Simulation summary

FeNiSnO4 in Imma by r2SCAN+rVV10 (remark: doubtful: the average over energy may be far from the value at the Fermi level itself, and can even change the other way) => density of states within about 0.4 eV of the Fermi energy 0.180 states/eV per atom
In3SbS6 in P21/m by HSE => calculated bandgap energy 2.30 eV
TaZrHfTeSe5 in Cm by LDA (remark: doubtful: it includes the strain energy of another functional's geometry) => formation energy from the elements -1.04 eV/atom
WTl2Br6(101) surface in I4/m, film 5.9 angstroms in thickness by r²SCAN => density of states within about 0.2 eV of the Fermi energy 1.251 states/eV per atom
MnTiS4 in P2/m, 2D slab, 1 ML by HSE (remark: doubtful: it includes the strain energy of another functional's geometry) => formation energy from the elements -1.00 eV/atom
Os2Yb in P63/mmc, Ta_Yb, 1/12 substitution by r²SCAN => unit cell dimension a 5.243 Å, average distance from the dopant site to its 16 nearest neighbors 3.085 Å, relative change in volume per atom -0.748 %
AgLaCaTe3(010) surface in P21/m, film 8.7 angstroms in thickness by GGA-PBEsol => EA 3.74 eV
Al2AgCuS2Te2 in P1 by WC => calculated bandgap energy 1.39 eV
Ga2InRhSc4(10-10) surface in R-3m, film 5.5 angstroms in thickness by r²SCAN => density of states within about 0.2 eV of the Fermi energy 0.673 states/eV per atom
CdSbI in P21/m by HISS+SOC => calculated bandgap energy 0.83 eV
SnGeSi in Imma by OFR2 => density of states within about 0.2 eV of the Fermi energy 0.040 states/eV per atom
In2Ag2GeO6 in C2/m by SevenNet-0 (machine-learned potential) => isotropic shear modulus μ (Hill approximation) 24.69 GPa, Young's modulus E in the Hill approximation 67.71 GPa, Poisson's ratio νH in the Hill approximation 0.371, polycrystalline P-wave velocity 4.484 km/s, speed of sound (shear waves, polycrystal) 2.030 km/s, Debye temperature ΘD from the average sound velocity 273.5 K
K2RbCl3(010) surface in Immm, film 9.5 angstroms in thickness by PBE0@PBE => calculated minimum direct band gap 6.839 eV
SrWF5 in C2/c by r2SCAN+D3(BJ)-ATM => calculated highest occupied to lowest unoccupied eigenvalue gap 0.000 eV
CaSr2BaSb2O in I4mm by r²SCAN => directionally averaged hole effective mass (harmonic mean) 0.314 m_0, isotropic shear modulus μ (Hill approximation) 24.04 GPa, Young's modulus E in the Hill approximation 59.19 GPa, elastic modulus C11 82.91 GPa, elastic modulus C12 21.64 GPa, elastic modulus C13 21.88 GPa
wurtzite-stannite MnCu2SiS4, Te_S (site 2 of 3), 1/16 substitution by LDA (remark: doubtful: it includes the strain energy of another functional's geometry) => substitution energy E_sub 1.76 eV
InAu3Zr4 in P4/mmm, Zr_In (q = 0), cell size N_atoms = 32 by HSE => density of states within about 0.4 eV of the Fermi energy 0.830 states/eV per atom
In3Ni in P42/mnm by r²SCAN => mean atomic volume 21.1 Å³/atom
Ca2AlBiO6 in P21/c by GGA-PBEsol => K0 152 GPa
Pd2Sc3(110) surface in P4/mmm, film 4.6 angstroms in thickness by GGA-PBEsol => calculated bandgap energy 0.00 eV
Bi2Pb2S5 in P-3m1, 2D slab, number of layers: 2 by LAK => ionisation energy 6.34 eV
Al2V3C in P4132 by HSE => density of states within about 0.4 eV of the Fermi energy 0.369 states/eV per atom
Zn5Pd in P-62m, V_Pd (q = 0), cell size N_atoms = 36 by r²SCAN => density of states within about 0.4 eV of the Fermi energy 0.248 states/eV per atom
Ta2FeO6 in C2/m, V_Ta (q = 0), cell size N_atoms = 36 by GGA-PBEsol => total magnetization of the cell 19 μ_B, largest atomic spin magnetic moment 3.762 μ_B
VZnO3(001) surface in P-1, film 10.0 angstroms in thickness by r²SCAN => surface energy 0.56 J/m^2
Mo2TiWSe8 in Imm2, V_Mo (q = 0), cell size N_atoms = 24 by r2SCAN+rVV10 => average nearest-neighbor outward relaxation at the defect site 0.049 Å, greatest distance moved by any host atom 0.490 Å
CsAsH in C2/m by PET-OMAD-S (machine-learned potential) => isotropic shear modulus μ (Hill approximation) 6.46 GPa, Young's modulus E in the Hill approximation 15.82 GPa, Poisson's ratio νH in the Hill approximation 0.225, polycrystalline P-wave velocity 2.103 km/s, speed of sound (shear waves, polycrystal) 1.253 km/s, Debye temperature ΘD from the average sound velocity 135.8 K
In2Au in P31m, Pt_Au (site 1 of 2), 1/9 substitution by TM => density of states within about 0.4 eV of the Fermi energy 0.413 states/eV per atom
matlockite-type CaHCl, Lu_Ca, 1/8 substitution by HISS => calculated largest energy gap near the Fermi level 4.556 eV, calculated highest occupied to lowest unoccupied eigenvalue gap 0.812 eV, total magnetization of the cell 1 μ_B, largest atomic spin magnetic moment 0.177 μ_B
PdY2As2 in P63mc, Ni_Pd, 1/8 substitution by r2SCAN-L (remark: doubtful: it includes the strain energy of another functional's geometry) => substitution energy E_sub 0.19 eV
β-WO3 in Pbcn by GGA-PBEsol => calculated largest energy gap near the Fermi level 1.410 eV, calculated highest occupied to lowest unoccupied eigenvalue gap 1.410 eV [experimental value: WO3 (monoclinic, P21/c): band gap 2.8 eV]
HfAgZn in P-62m, (10-10) surface, 13.4 Å film by HSE => calculated bandgap energy 0.00 eV